rev-vdW-DF2 gives TlInCdGeSe₄ (space group I222) a ΔEf of -0.40 eV atom⁻¹.

mBEEF gives K2LiRhH6 (space group Fm-3m) a ΔEf of -0.40 eV atom⁻¹.